Simulation summary

ε-Bi$_2$O$_3$, +1.5% isotropic strain within the (100) plane by r2SCAN (remark: without LO-TO splitting) => highest Γ-point phonon frequency 608 cm-1
Al4 Fe1 Ru3 in #123 by PBEsol (remark: without LO-TO splitting) => highest Γ-point phonon frequency 333 cm-1
Al2 As3 Ga2 Sb1 in #25, +1.5% isotropic strain within the (001) plane by PBEsol (remark: without LO-TO splitting) => highest Γ-point phonon frequency 358 cm-1
Al1 Co1 Mo1 Rh5 in #47 by r2SCAN (remark: without LO-TO splitting) => highest Γ-point phonon frequency 293 cm-1
Ta3Cr in P4/mmm by PBEsol (remark: without LO-TO splitting) => highest Γ-point phonon frequency 211 cm-1
B2 Co2 N1 Sr1 in #139, at 5 GPa by HSE06 (remark: without LO-TO splitting) => highest Γ-point phonon frequency 1142 cm-1
Ag4 In1 Sr1 in #216 by PET-OMat-S (machine-learned potential) (remark: without LO-TO splitting) => highest Γ-point phonon frequency 189 cm-1
Cu3 Ni3 Sn2 in #69, +3% (100) biaxial strain, out-of-plane dimension fixed by PBEsol (remark: without LO-TO splitting) => highest Γ-point phonon frequency 219 cm-1
La1 Pt1 Zn1 in #129 by PBEsol (remark: without LO-TO splitting) => highest Γ-point phonon frequency 172 cm-1
MnMoN2 in P63/mmc by HSE06 (remark: not the ground state; without LO-TO splitting) => highest Γ-point phonon frequency 743 cm-1
Cd1 Pb1 Sb4 Sn2 in #82, +0.8% isotropic strain within the (001) plane by PBEsol (remark: without LO-TO splitting) => highest Γ-point phonon frequency 166 cm-1
Ga2 In1 Pd3 Rh3 Zn3 in #35, at 2 GPa by PBEsol (remark: without LO-TO splitting) => highest Γ-point phonon frequency 244 cm-1